Calculated properties

Calculations on the Ni-terminated Ni2Si(100) surface (δ phase, cell edges b < a < c) dosed with Ni(PF3)4 and then Si3H8 during thermal ALD of Ni2Si (doses: 10 Pa for 2 s then 100 Pa for 10 s, with 5 s purges) with a mean-field microkinetic model on rev-vdW-DF2 (worse than guessing on published processes) (remark: this model missed its lab check; growth from the precursor alone may be false; saturation is unsure, as dense layers rebuild the surface; unlimited, CVD-like growth from an endless supply of gas, off the film's composition; not yet steady) yield a net Ni deposition per ALD cycle at 400 °C of 0.49 atoms/nm² and a net Si deposition per ALD cycle at 400 °C of 0.99 atoms/nm².